- Cu2BiSbS2Cl4 in Amm2, No. 38: rSCAN (remark: doubtful) m_h* (harmonic average over directions) 1.322 m0
- tetragonal Zn3P2: r2SCAN m_h* (harmonic average over directions) 0.238 m0
- Li2SnGeSe4 in Cm: SCAN+rVV10 (remark: doubtful) m_h* (harmonic average over directions) 0.455 m0
- C10H2F2O2S2 in C2/c, No. 15: vdW-DF3-opt2 m_h* (harmonic average over directions) 4.720 m0
- NiCdF6 in R-3, No. 148, uniaxial strain ε = +2% along [0001]: r2SCAN (remark: doubtful) m_h* (harmonic average over directions) 4.069 m0
- Li2O in Pnma, -0.75% uniaxial strain along [001]: mBJ m_h* (harmonic average over directions) 1.918 m0
- CuGaSi2O6 in R3, No. 146, pressure: 10 GPa: PBEsol (remark: doubtful) m_h* (harmonic average over directions) 3.963 m0
- O1-NiO2 in P-3m1, +3% uniaxial strain along [0001], other dimensions held: LAK (remark: doubtful) m_h* (harmonic average over directions) 3.727 m0